{"formula": "Ca₂Ir₃ZnGa₄", "sg": "No. 115", "case": "neutral Ir-on-Ca antisite defect (Ir_Ca), 30-atom supercell", "xc": "HSE06", "N(E) within ~0.4 eV of EF [states/eV per atom]": 0.357}
{"formula": "CsCl-type RuSi", "case": "Ag at the Si position (Ag_Si), 1 in every 16 substituted", "xc": "PBEsol", "N(E) within ~0.4 eV of EF [states/eV per atom]": 0.251}